Computed values

- CaSn5 (space group #65): r²SCAN imaginary part of the interband dielectric function at 0.5 eV 158, imaginary part of the interband dielectric function at 0.75 eV 101, imaginary part of the interband dielectric function at 1 eV 58, imaginary part of the interband dielectric function at 1.25 eV 46, imaginary part of the interband dielectric function at 1.5 eV 33, imaginary part of the interband dielectric function at 2 eV 19
- ScZrAgIn (space group #216): r²SCAN imaginary part of the interband dielectric function at 3 eV 9.8, imaginary part of the interband dielectric function at 5 eV 6.9